compound; space group; method; result
Fe2Ni5Ir; Pbam; r2SCAN; "saturation magnetic polarisation Js 1.35 T; P(EF) -32 %"
VScKCl6; #163; r2SCAN+U+rVV10; saturation magnetic polarisation Js 0.14 T
Na3Cr2PaSe6; C2/m; r2SCAN; "saturation magnetic polarisation Js 0.34 T; P(EF) 100 %"
CuCo2Fe3P6O24; #1; r2SCAN+U; "saturation magnetic polarisation Js 0.14 T; P(EF) 100 %"
Cu2Mn3CrP6O24; #1; r2SCAN+U; saturation magnetic polarisation Js 0.028 T
Ga3Zn4MgBa2; #115; r2SCAN; "saturation magnetic polarisation Js 0.024 T; P(EF) 0.0 %"
U2MgK2Te6; #12; r2SCAN+rVV10; "saturation magnetic polarisation Js 0.11 T; P(EF) 100 %"
RuMnYSi2; #119; r2SCAN; "saturation magnetic polarisation Js 0.40 T; P(EF) 36 %"
Ta3CrSr4O12; #229; r2SCAN+U; "saturation magnetic polarisation Js 0.046 T; P(EF) -91 %"
GaPt6Mn; #123; r2SCAN; "saturation magnetic polarisation Js 0.47 T; P(EF) 19 %"
Zn2RuMn; #139; r2SCAN; "saturation magnetic polarisation Js 0.97 T; P(EF) 12 %"
PuCeTl2Se4; #10; r2SCAN+rVV10; saturation magnetic polarisation Js 0.29 T
GaCr4C2P; #187; r2SCAN; "saturation magnetic polarisation Js 0.022 T; P(EF) 76 %"
titanium (Ti); #63; r2SCAN; "saturation magnetic polarisation Js 0.005 T; P(EF) -18 %"
Ba4Ag2Mn2O17As4; #1; r2SCAN+U; saturation magnetic polarisation Js 0.21 T
FeV11; #71; r2SCAN; "saturation magnetic polarisation Js 0.17 T; P(EF) -3 %"
Pu3MgK4O12; #229; r2SCAN; saturation magnetic polarisation Js 0.24 T
Ag2CuBa6; #14; r2SCAN; "saturation magnetic polarisation Js 0.018 T; P(EF) -6 %"
GdNiAl; P-62m; r2SCAN; "saturation magnetic polarisation Js 1.56 T; P(EF) 5 %"
Cu3Ni5; #166; r2SCAN; "saturation magnetic polarisation Js 0.36 T; P(EF) -62 %"
Fe2Mn4GeSi; #115; r2SCAN; "saturation magnetic polarisation Js 0.32 T; P(EF) 19 %"
Zn2CuF6; #14; r2SCAN; saturation magnetic polarisation Js 0.11 T
Al4CoSc5; #123; r2SCAN; "saturation magnetic polarisation Js 0.040 T; P(EF) 18 %"
GaInCuO4; #160; r2SCAN+U; saturation magnetic polarisation Js 0.14 T
Fe2Ni9Ir; P4/mmm; r2SCAN; "saturation magnetic polarisation Js 1.23 T; P(EF) -62 %"
Cr2PdTe4; #227; r2SCAN+rVV10; "saturation magnetic polarisation Js 0.36 T; P(EF) 6 %"
ZnCo6As4; #187; r2SCAN; "saturation magnetic polarisation Js 0.22 T; P(EF) 13 %"
NbYbCa2O6; #7; r2SCAN; saturation magnetic polarisation Js 0.090 T
Pt7Ni5; #5; r2SCAN; "saturation magnetic polarisation Js 0.51 T; P(EF) -59 %"
MnSr2F6; #136; r2SCAN+U; saturation magnetic polarisation Js 0.38 T
HfCrCo4; F-43m; r2SCAN; "saturation magnetic polarisation Js 1.44 T; P(EF) -53 %"
PuYO4; #123; r2SCAN; saturation magnetic polarisation Js 0.47 T